DFT results

With PET-MAD-S 1.6 (machine-learned potential), we obtain for Zn2AsBr (#156) (biaxially strained by -3% in the (11-20) plane) an energy relative to the unstrained cell of 8.132 meV/atom and a mean in-plane stress, positive in tension of -1.736 GPa. With PET-MAD-S 1.6 (machine-learned potential), we obtain for NbW6 (Fmmm) (-2% uniaxial strain along [100]) an energy relative to the unstrained cell of 6.136 meV/atom and a uniaxial stress, positive in tension of -6.071 GPa. Calculations on La2O2Te (lanthanum oxytelluride) (#139) (biaxially strained by +2% in the (001) plane, cell otherwise fixed) with PET-OMat-S (machine-learned potential) yield an energy relative to the unstrained cell of 10.66 meV/atom and a mean in-plane stress, positive in tension of 3.617 GPa. With PET-OMat-S (machine-learned potential), we obtain for rock-salt lithium chloride (#225) (ε_[001] = +0.8%, uniaxial) an energy relative to the unstrained cell of 0.131 meV/atom and a uniaxial stress, positive in tension of 0.295 GPa.